molybdenum (Im-3m, no. 229), ordered Os-for-Mo substitution (1 per 16 Mo sites), neutral Mo15Os supercell, space group Pm-3m, uniaxial tension along [100], transverse stresses relaxed by GGA-PBEsol -> tensile stress (true) at 12.5% extension 26.2 GPa, tensile stress (true) at 15% extension 22.2 GPa
GaSb (F-43m), in tension along [111], other stresses relaxed by r²SCAN -> tensile stress (true) at 1% extension 0.97 GPa, tensile stress (true) at 2.5% extension 2.47 GPa, tensile stress (true) at 5% extension 4.72 GPa, tensile stress (true) at 7.5% extension 6.68 GPa, tensile stress (true) at 10% extension 8.21 GPa, tensile stress (true) at 12.5% extension 9.31 GPa
gallium nitride (P6_3mc, no. 186), ordered Si-for-Ga substitution (1 per 8 Ga sites), wurtzite, charge-neutral Ga7SiN8 supercell, space group P3m1, uniaxial tension along [0001], other stress components relaxed by GGA-PBEsol -> tensile stress (true) at 13.8% extension 23.6 GPa, tensile stress (true) at 15% extension 22.4 GPa
IrSi (Pnma), MnP-type structure, axes b < a < c, in tension along [010], other stresses relaxed by RPBE -> tensile stress (true) at 15% extension 10.2 GPa
W (Im-3m), ordered alloy with Sb on 1 of 16 W sites, neutral W15Sb cell of symmetry Pm-3m, in tension along [100], other stresses relaxed by RPBE -> tensile stress (true) at 1% extension 2.86 GPa, tensile stress (true) at 2.5% extension 6.81 GPa, tensile stress (true) at 5% extension 12.4 GPa, tensile stress (true) at 7.5% extension 16.5 GPa, tensile stress (true) at 10% extension 19.3 GPa, tensile stress (true) at 12.5% extension 20.6 GPa
cubic zirconium nitride (Fm-3m, no. 225), stretched along [111] with all other stress components relaxed to a constant 8 GPa hydrostatic pressure, stress and strain in excess of their hydrostatic values by RPBE (remark: past the first instability in r2SCAN) -> tensile stress (true) at 37.5% extension 91.3 GPa, tensile stress (true) at 40% extension 92.8 GPa, tensile stress (true) at 42.5% extension 93.3 GPa, tensile stress (true) at 45% extension 92.5 GPa, tensile stress (true) at 47.5% extension 90.4 GPa
cubic cadmium sulfide (F-43m, no. 216), tensile axis ∥ [100], all other σij = 0 by RPBE (remark: past the first instability in r2SCAN) -> tensile stress (true) at 55% extension 18.7 GPa, tensile stress (true) at 57.5% extension 18.3 GPa
hexagonal tungsten carbide (P-6m2, no. 187), WC structure, under uniaxial tensile stress along [2-1-13] by r²SCAN (remark: past the first instability in r2SCAN) -> tensile stress (true) at 15% extension 59.7 GPa, tensile stress (true) at 17.5% extension 60.3 GPa, tensile stress (true) at 20% extension 58.6 GPa
cubic scandium trialuminide (Pm-3m, no. 221), L12 structure, confined uniaxial strain perpendicular to (111), laterally clamped cell by GGA-PBEsol -> tensile stress (true) at 18% extension 15.8 GPa, tensile stress (true) at 21% extension 15.9 GPa, tensile stress (true) at 24% extension 15.8 GPa, tensile stress (true) at 27% extension 15.7 GPa, tensile stress (true) at 30% extension 15.6 GPa, tensile stress (true) at 33% extension 15.4 GPa
NiGe (Pnma), MnP-type structure, axes b < a < c, in tension along [010], other stresses relaxed by RPBE -> tensile stress (true) at 15% extension 11.7 GPa, tensile stress (true) at 16.2% extension 12.3 GPa, tensile stress (true) at 17.5% extension 12.2 GPa, tensile stress (true) at 20% extension 7.56 GPa
BeO (P63mc), wurtzite structure, in tension along [2-1-10], other stresses relaxed by GGA-PBEsol -> tensile stress (true) at 1% extension 3.77 GPa, tensile stress (true) at 2.5% extension 9.04 GPa, tensile stress (true) at 5% extension 16.8 GPa, tensile stress (true) at 7.5% extension 23.4 GPa, tensile stress (true) at 10% extension 29.0 GPa, tensile stress (true) at 12.5% extension 33.6 GPa
orthorhombic dimolybdenum carbide (Pbcn, no. 60), ζ-Fe2N structure type, a < c < b setting, uniaxial tensile stress along [100] with all other stress components relaxed to zero by GGA-PBEsol -> tensile stress (true) at 15% extension 26.6 GPa, tensile stress (true) at 16.2% extension 26.4 GPa, tensile stress (true) at 17.5% extension 23.7 GPa